Calculated properties

At the GFN1-xTB (tight binding) level, SnSi₅C₆ (P3m1) shows an average electron effective mass of 0.74 mₑ.
At the GGA-PBEsol level, a free-standing 2D crystal of ordered Bi₂S₀.₅Se₂.₅ shows an average electron effective mass of 0.11 mₑ.
At the LAK level, TiGeO4 (P21/c) (on the lattice of SnGeO4) shows an average electron effective mass of 1.43 mₑ.
According to revPBE, ordered Sn₀.₇₅Si₀.₂₅O₂ (P3m1) has an average electron effective mass of 0.36 mₑ.
At the revPBE+D3 level, CdInAlO₄ (R3m) (+1.6% biaxial strain parallel to (11-20), zero out-of-plane strain) shows an average electron effective mass of 0.22 mₑ.
According to GGA-PBEsol, BePb3S3Se (R3m) has an average electron effective mass of 0.61 mₑ.
According to GGA-PBEsol, spinel dimagnesium silicate (uniaxial strain ε = -1.6% along [110]) has an average electron effective mass of 0.39 mₑ.
At the GGA-PBE level, Bi₂ScAlO₆ (P4/mmm) (at p = 6 GPa) shows an average electron effective mass of 0.17 mₑ.
At the GLLB-SC level, AgGaSeS (I2₁2₁2₁) ((001) biaxial strain, ε = -3%) shows an average electron effective mass of 0.14 mₑ.
At the mBJ level, 15R-zinc monosulfide (under uniaxial strain of -3.6% in the [11-20] direction, other dimensions fixed) shows an average electron effective mass of 0.27 mₑ. In experiments on unstrained ZnS (phase not stated), the electron mass is 0.27 m_e.
According to GFN1-xTB (tight binding), AlB₄N₃P₂ (Cm) has an average electron effective mass of 1.27 mₑ.
According to r²SCAN, Ge5SnN8 (Pm) (-0.5% biaxial strain in the (100) plane) has an average electron effective mass of 0.23 mₑ.
According to LDA, SrSnBr₄ (P4/nmm) has an average electron effective mass of 0.52 mₑ.
According to LDA, ordered Sn₀.₅Si₀.₅C (P6₃mc) (under uniaxial strain of +1.5% in the [11-20] direction, other dimensions fixed) has an average electron effective mass of 0.36 mₑ.
According to GGA-PBEsol, TlVCGe (R3m) (remark: doubtful) has an average electron effective mass of 0.90 mₑ.
According to GFN1-xTB (tight binding), Ti₃SnO₈ (C2/m) ((001) biaxial strain, ε = +1.2%) has an average electron effective mass of 1.04 mₑ.